Calculated properties

| compound | space group | case | theory | result |
|---|---|---|---|---|
| CdZnSn2O6 | R3 | - | LDA | lattice constant a 5.371 Å; lattice parameter c 14.21 Å; theoretical density 7.173 g/cc; mean nearest-neighbour distance 2.046 Å; shortest O–neighbor distance in the first coordination shell 2.029 Å; longest O–X distance (X = first-shell neighbor) 2.253 Å |
| FH2La | P6/mmm | uniaxial [11-20] strain of -3%, laterally clamped | PBEsol | εs 17.0 |